First-principles data

Compound & Functional & Remark & Result \\
\hline
Lu3Si5/Si(111) metal-semiconductor junction, with Cl segregated at the interface & r2SCAN with HSE06 band edges & this method failed its lab check & electron Schottky barrier 0.37 eV; hole Schottky barrier 0.75 eV \\
Ca(001) on top of ScN(001) (rock salt structure) & r2SCAN+rVV10 with HSE06 band edges & - & electron Schottky barrier -0.52 eV \\
largely disordered Cd3Lu on amorphous ZrO2 with 4.5 O/nm² between them & r2SCAN & a learned potential made the glass; this method failed its lab check & effective metal work function 3.924 eV \\
face-centered cubic Ag(111) covered by hexagonal WN(0001) & r2SCAN+rVV10 & - & work of separation W_sep 3.72 J/m2; minimum atom–atom distance between film and substrate 2.89 Å; contact potential difference Φ(film) − Φ(substrate) 0.78 eV \\
crystalline Hf on amorphous ZrO2 & r2SCAN & a learned potential made the glass; this method failed its lab check & effective metal work function 3.515 eV \\
NiTe2/ML WSi2N4 contact & r2SCAN+rVV10 & - & ideal work of separation (unrelaxed) 0.286 J/m2; equilibrium interlayer distance deq 3.555 Å; contact work function 4.670 eV; vacuum level (VL) shift due to the added sheet -0.234 eV \\
VPt3/β-Ga2O3(100) metal-semiconductor junction & r2SCAN & - & interface energy per unit area 1.90 J/m2 \\
zircon-type NbBO4(100) covered by tetragonal HfO2(101) & r2SCAN+rVV10 & - & work of separation W_sep 1.74 J/m2; minimum atom–atom distance between film and substrate 1.85 Å; interface dipole barrier -0.95 eV \\
ZrGe/SiGe(110) metal-semiconductor junction & r2SCAN & - & interface energy per unit area 1.19 J/m2 \\
ZrIr3/4H-SiC(000-1) metal-semiconductor junction & r2SCAN with HSE06 band edges & this method failed its lab check & electron Schottky barrier 1.41 eV; hole Schottky barrier 1.72 eV \\
Tl(0001) on top of MgTiO3(10−14) (ilmenite structure) & r2SCAN+rVV10 & - & interlayer distance at the interface 2.23 Å \\
cubic PbSe(110) with a cubic Ir3Ge7(110) overlayer & r2SCAN+rVV10 with HSE06 band edges & this method failed a lab check: a barrier's change between two metals on one substrate & hole Schottky barrier 0.23 eV \\
Y5Si3/Ge(100) metal-semiconductor junction & r2SCAN with HSE06 band edges & - & electron Schottky barrier 0.22 eV; hole Schottky barrier 0.44 eV \\
AlSi on amorphous HfO2 & r2SCAN & a learned potential made the glass & workfunction of the detached gate metal 4.164 eV; work of separation W_sep without relaxation 2.355 J/m2 \\
cubic HfN(100) covered by orthorhombic Si2N2O(110) & r2SCAN+rVV10 & this method missed its lab check & zero-frequency relative permittivity of the film in the normal direction 5.93 \\
SnSe2 on InSe & r2SCAN+rVV10 with HSE06 band edges & this method failed a lab check: barrier for holes & valence-band edge of the bottom layer above that of the top layer 0.016 eV \\
monoclinic Ba2ZnO3(001) with a tetragonal MoSi2(101) overlayer & r2SCAN+rVV10 with HSE06 band edges & this method failed a lab check: a barrier's change between two metals on one substrate & electron Schottky barrier 1.59 eV; hole Schottky barrier 2.88 eV \\
PdSn4/AlN(0001) metal-semiconductor junction & r2SCAN & - & interface energy per unit area 1.60 J/m2 \\
perovskite YScO3(100) covered by fluorite-type NiSi2(110) & r2SCAN+rVV10 & - & minimum atom–atom distance between film and substrate 1.72 Å; interface dipole barrier 1.92 eV \\
YGe/c-BN(110) metal-semiconductor junction & r2SCAN & - & interface energy per unit area 2.57 J/m2 \\
hexagonal SrCuAs(0001) covered by fcc Ni(111) & r2SCAN+rVV10 & - & minimum atom–atom distance between film and substrate 2.92 Å; interface dipole barrier 2.76 eV \\
cubic AlSb(111)B with a body-centered tetragonal In(101) overlayer & r2SCAN+rVV10 with HSE06 band edges & this method failed a lab check: a barrier's change between two metals on one substrate & electron Schottky barrier 1.12 eV; hole Schottky barrier 0.43 eV \\
Ba(110) on top of MgSiN2(100) (β-NaFeO2 structure) & r2SCAN+rVV10 & - & interlayer distance at the interface 2.13 Å \\
Cmcm BaPd(010) on R-3m BaSiF6(10-10) & r2SCAN+rVV10 & this method failed a lab check: work of separation & work of separation W_sep 0.30 J/m2 \\
monoclinic AlGa3N4(010) [wurtzite (11-20)] covered by TiO2(112) [I41/amd] & r2SCAN+rVV10 & - & work of separation W_sep 2.30 J/m2; minimum atom–atom distance between film and substrate 1.75 Å; interface dipole barrier 1.02 eV \\
Sr(111) on top of C(0001) (graphite structure) & r2SCAN+rVV10 & - & interlayer distance at the interface 2.56 Å \\
amorphous Ga2Zr2O7 on InGaAs2 & r2SCAN & a learned potential made the glass; this method failed its lab check & dielectric film density 4.960 g cm⁻³; ion-clamped dielectric constant of the insulator 3.834 \\
interface between copper and tantalum & r2SCAN & - & interface energy 0.609 J/m2; ideal work of separation 3.529 J/m2 \\
monolayer phosphorene on PdTe2 & r2SCAN+rVV10 with HSE06 band edges & this method failed a lab check: a barrier's change between two contacts, against spectra & electron Schottky barrier 0.797 eV; hole Schottky barrier 0.72 eV \\
tetragonal TiAl(001) covered by NaCl-type ThSe(100) & r2SCAN+rVV10 & - & work of separation W_sep 2.21 J/m2; minimum atom–atom distance between film and substrate 2.54 Å; contact potential difference Φ(film) − Φ(substrate) -2.02 eV \\
amorphous Sr0.7Y0.3O1.15 on Ge & r2SCAN with hybrid band edges & a learned potential made the glass; this method failed its lab check & conduction-band edge of the insulator above that of the semiconductor 2.061 eV; valence-band edge of the semiconductor above that of the insulator 1.992 eV \\
RuSb/GaN(000-1) metal-semiconductor junction & r2SCAN & - & interface energy per unit area 1.66 J/m2 \\